| Compound | Symmetry | System | observed | Theory | Remark | Specific surface energy [J m⁻²] |
|---|---|---|---|---|---|---|
| YH2Cl(11-20) | P6/mmm, No. 191 | t_film = 3.8 Å | - | r2SCAN | - | 0.5 |
| CaMg2PBi | P3m1 | (11-20) surface, 8.9 Å film | - | HSE06 | - | 0.6 |
| thallium metaphosphate(001) | P21/c, No. 14 | t_film = 18.1 Å | - | r2SCAN | - | 0.2 |
| ScAgSe2(001) | P212121, No. 19 | t_film = 6.5 Å | - | HSE06 | - | 0.3 |
| Zr4RuRh(101) | P4/mmm, No. 123 | t_film = 12.5 Å | - | r2SCAN | - | 2.0 |
| BaCu2Ga5(010) | Immm, No. 71 | t_film = 7.1 Å | - | HSE06 | doubtful: it includes the strain energy of another functional's geometry | 0.9 |
| CaIrSn(10-10) | P-62m, No. 189 | t_film = 18.6 Å | - | r2SCAN | - | 1.2 |
| Co4Zn(110) | I4/m, No. 87 | t_film = 11.8 Å | - | HSE06 | doubtful: it includes the strain energy of another functional's geometry | 1.8 |
| SrZn | Pnma | (001) surface, 12.4 Å film | - | r2SCAN+D3(BJ)-ATM | - | 0.6 |
| Nb2Te(001) | C2/m, No. 12 | t_film = 9.5 Å | - | r2SCAN | - | 0.4 |
| hcp Au | P63/mmc | (11-20) surface, 5.7 Å film | Au (Fm-3m): mean surface energy 1.35 J/m² (solid-vapor) | HSE06 | doubtful: it includes the strain energy of another functional's geometry | 1.0 |
| HfTi2VO8(010) | Immm, No. 71 | t_film = 9.8 Å | - | HISS | doubtful: it includes the strain energy of another functional's geometry | 0.9 |
| CaCu2Al2(100) | I4/mmm, No. 139 | t_film = 4.1 Å | - | HISS | doubtful: it includes the strain energy of another functional's geometry | 1.1 |
| Zr2ZnIn(110) | P4/mmm, No. 123 | t_film = 8.6 Å | - | r2SCAN | - | 1.5 |
| Ti3MoRh | Cmcm | (001) surface, 8.8 Å film | - | PET-MAD-S 1.6 (machine-learned potential) | - | 2.5 |
| NiCu(001) | C2/m, No. 12 | t_film = 15.4 Å | - | r2SCAN | doubtful: it includes the strain energy of another functional's geometry | 2.3 |
| ScCuOS | P4/nmm | (101) surface, 13.2 Å film | - | LDA | doubtful: the cells may differ in a second way, such as a distortion that only some of them made, so their differences needn't come from the stated change | 0.7 |
| Ca2Cu3(11-20) | P-3m1, No. 164 | t_film = 8.2 Å | - | vdW-DF-cx | - | 1.2 |
| MnAgZn(100) | P4/nmm, No. 129 | t_film = 6.9 Å | - | LDA | doubtful: it includes the strain energy of another functional's geometry | 2.4 |
| Ga2Si2O7(010) | P21/c, No. 14 | t_film = 14.1 Å | - | LDA | doubtful: it includes the strain energy of another functional's geometry | 1.3 |
| In5N3As2(11-20) | R-3m, No. 166 | t_film = 5.2 Å | - | PET-OMat-S (machine-learned potential) | - | 0.5 |
| SrRu2Ge2(010) | Fddd, No. 70 | t_film = 7.8 Å | - | LDA | doubtful: it includes the strain energy of another functional's geometry | 1.8 |
| Sr3RhIn3Sn2 | P-62m | (10-10) surface, 13.3 Å film | - | HISS | doubtful: it includes the strain energy of another functional's geometry | 0.7 |
| Pd2P(110) | Fm-3m, No. 225 | t_film = 10.0 Å | - | r2SCAN | - | 0.9 |